According to B3LYP-D4/C-PCM, the intermediate in the aqueous cleavage of the Si-O bond of SiH2(SiH3)-OH (a cluster model of silicon) by acid hydrolysis with H3O⁺ (3 further explicit waters, etchant at 1 mol/L, associative path; at this point: adduct) has a Si(central)–O(leaving) bond length of 2.371 Å.
According to r2SCAN+rVV10, the reaction N-H* + As(NMe2)3 → N-As(NMe2)2* + HNMe2 (first ligand exchange) on β-Si3N4(0001) with 6.0 NH2 and 6.0 NH per nm² (1.50 nm² cell) has an ε_HOMO of the product slab relative to the vacuum level after removal of any volatile product of -4.41 eV, a lowest unoccupied eigenvalue of the final-state slab (E_vac = 0, any gas-phase product removed) of -0.67 eV and a change in slab dipole per cell along the outward normal from before to after the step, once any volatile product has left of -0.13 e Å.
At the DD-PBE0 on HSE06 geometries level, a P_{Ge}-V_{Ge} pair in diamond-cubic germanium in Fd-3m (at the measured lattice, charge -2, spin 1/2, about Cs symmetry, nucleus: Ge with 4 Ge at 2.45 to 2.46 Å, 4.32 Å from the atom with the most spin, mean of 2 alike) (remark: probably depends on the cell's size; sensitive to the k-mesh; the isotropic part lacks core polarization) shows a ⁷³Ge Fermi contact hyperfine interaction of -3.92 MHz and a uniaxial part (A∥ − A_iso)/2 of the Ge-73 hyperfine tensor of -0.97 MHz.
According to DD-PBE0 on HSE06 geometries, the W_{Al} defect in wurtzite aluminum nitride (charge +2, spin 1/2, about Cs symmetry, nucleus: Al with 4 N at 1.85 to 1.99 Å, 3.05 Å from the atom with the most spin, mean of 2 alike) has a ²⁷Al nuclear quadrupole coupling constant (NQCC) of 12.1 MHz and a net spin within the atom's Voronoi cell of 0.004 electrons.
According to r2SCAN+rVV10, the band of the Si-O stretch of O bonded to Ru and Si (mixed with the Si-O stretch of OH bonded to Si; the lower in wavenumber of 2 such; one mode per cell) at the reacting site after the step O-H* + O-Ru(C5H5)* → (O)2Ru* + CpH (earlier: RuCp2 binds at O-H and loses Cp as CpH) on amorphous SiO2 with 4.1 OH per nm² (1.5 nm² cell) (remark: not checked against measurements; one small patch, and a learned potential made the glass; the product may have lower forms) has an IR band intensity per simulation cell (electric field along the surface normal) of 26 km/mol.
At the r2SCAN+rVV10 level, a Si atom (in ClH2Si; bonded to 2 H and Cl, and to O of the surface) of reacted SiH2Cl2 (split into ClH3OSi (with OH from the slab, with no bond to the surface) and Cl (on Al)) on α-Al2O3 with a hydroxylated (0001) facet carrying terminal OH at 5.1 nm⁻² and bridged OH at 5.1 nm⁻² (coverage 0.73 per nm²) (remark: other products may be lower) shows a r(Si-H) of 1.47 Å, a r(Si-Cl) of 2.08 Å, a length of the Si-O bond to the substrate of 1.64 Å and a vertical offset Δz from the highest non-H atom of the pre-adsorption surface of 1.6 Å.
According to r2SCAN, lateral Cl diffusion within the coincidence-lattice interface of Rh(111) on Ti-terminated TiN(111) (matched at 16:13 surface cells, rotated by 13.9°, TiN strained by -0.4% and -0.4%) (remark: this method missed its lab check; an idealized interface) has a segregation energy relative to the most stable site in bulk Rh (negative = favourable) of -0.98 eV.
At the r2SCAN+rVV10 level, the reaction Sc(OiPr)* + 2 F* → Sc vacancy + ScF2(OiPr)(g) at a top Sc atom (originally bonded to 5 F) on ScF3(100) at its fivefold site (1.62 nm² cell) (remark: not checked against measurements; includes a rearrangement of the surface; the vacancy's form may be peculiar to r2SCAN+rVV10) shows an etch product desorption energy of 5.67 eV.